Calculated properties

| crystal | symmetry | system | functional | result | experiment |
|---|---|---|---|---|---|
| CrWF7 | C2/c, No. 15 | - | r2SCAN+U+rVV10 | density 4.73 g/cm³; energy above competing phases 58 meV/atom | - |
| BeSb2 | R-3m | - | r2SCAN+rVV10 | density 5.11 g/cm³; energy above competing phases 498 meV/atom; cohesive energy 2.65 eV/atom; states at Fermi level 0.11 per eV per atom | - |
| Cu2Fe3CrO8 | P2221 | - | r²SCAN | density 5.44 g/cm³; energy above competing phases 30 meV/atom; cohesive energy 4.96 eV/atom | - |
| Ti2Zn3Si | P4mm, No. 99 | - | r²SCAN | density 5.94 g/cm³; energy above competing phases 142 meV/atom; cohesive energy 3.37 eV/atom; states at Fermi level 0.47 per eV per atom | - |
| TiSn2O4 | P42/mbc, No. 135 | ISPIN = 1 | r2SCAN+rVV10 | density 5.47 g/cm³; cohesive energy 5.58 eV/atom | - |
| CaFeIn | I4/mmm, No. 139 | - | r²SCAN | density 5.02 g/cm³; energy above competing phases 49 meV/atom; cohesive energy 3.39 eV/atom; states at Fermi level 0.53 per eV per atom | - |
| Cs3SmSb2 | P-43m, No. 215 | - | r2SCAN+rVV10 | density 3.99 g/cm³; energy above competing phases 286 meV/atom | - |
| In3Ti2N5 | P3 | - | r²SCAN | density 6.40 g/cm³; energy above competing phases 92 meV/atom; cohesive energy 4.81 eV/atom; states at Fermi level 0.20 per eV per atom | - |
| BaMo2O7 | P21/c, No. 14 | - | r²SCAN | density 4.96 g/cm³; energy above competing phases 25 meV/atom; cohesive energy 5.78 eV/atom | - |
| orthorhombic W2C | - | - | r²SCAN | density 16.89 g/cm³; cohesive energy 7.86 eV/atom; states at Fermi level 0.454 per eV per atom | W2C (hexagonal): cohesive energy 8.44 eV per atom (atomization energy from thermochemical data at 298 K); W2C (phase not stated): density 17.15 g/cm³ (given as specific gravity) |
| Zn2PdIrS5 | P-1, No. 2 | - | r2SCAN+rVV10 | density 5.90 g/cm³; energy above competing phases 139 meV/atom; cohesive energy 4.00 eV/atom; states at Fermi level 0.10 per eV per atom | - |
| CaNb6Ga | Pm-3, No. 200 | - | r²SCAN | density 7.46 g/cm³; energy above competing phases 448 meV/atom; cohesive energy 5.14 eV/atom; states at Fermi level 1.30 per eV per atom | - |
| Bi2Ni2S5 | Cmc21, No. 36 | - | r2SCAN+rVV10 | density 6.50 g/cm³; energy above competing phases 68 meV/atom; cohesive energy 3.78 eV/atom | - |
| Hg2Cd3Se5 | P3121, No. 152 | - | r2SCAN+rVV10 | density 7.41 g/cm³; energy above competing phases 33 meV/atom; cohesive energy 2.40 eV/atom | - |
| K4FeTe3 | C2/c, No. 15 | - | r²SCAN | density 3.12 g/cm³; energy above competing phases 34 meV/atom; cohesive energy 2.82 eV/atom | - |
| CaAl2Se4 | R-3m, No. 166 | - | r²SCAN | density 3.68 g/cm³; energy above competing phases 94 meV/atom; cohesive energy 4.08 eV/atom | - |
| BaMoO3 | P4/mmm, No. 123 | - | r2SCAN+U | density 6.89 g/cm³; energy above competing phases 20 meV/atom; states at Fermi level 0.14 per eV per atom | BaMoO3 (cubic perovskite, Pm-3m): density 7.08 g/cm³ (theoretical density) |
| Cs2BaTiS5 | P21 | - | rev-vdW-DF2 | density 3.97 g/cm³; energy above competing phases 21 meV/atom | - |
| SrMg2N2 | P-3m1, No. 164 | ISPIN = 1 | r²SCAN | density 3.80 g/cm³; cohesive energy 3.83 eV/atom | - |
| Zr2NiGe2 | C2/m, No. 12 | - | r²SCAN | density 7.62 g/cm³; energy above competing phases 18 meV/atom; cohesive energy 5.60 eV/atom; states at Fermi level 0.58 per eV per atom | - |
| Ga2Ge | Pmna, No. 53 | - | r²SCAN | density 5.72 g/cm³; energy above competing phases 58 meV/atom; cohesive energy 3.13 eV/atom; states at Fermi level 0.20 per eV per atom | - |
| GaSiSb | R-3m, No. 166 | - | r2SCAN+rVV10 | density 4.76 g/cm³; energy above competing phases 157 meV/atom; cohesive energy 3.53 eV/atom; states at Fermi level 0.02 per eV per atom | - |
| CoPd5In9 | P31m | - | r²SCAN | density 9.18 g/cm³; energy above competing phases 38 meV/atom; cohesive energy 3.56 eV/atom; states at Fermi level 0.29 per eV per atom | - |
| Zn5Mn3O8 | Pm, No. 6 | - | r2SCAN+U | density 5.20 g/cm³ | - |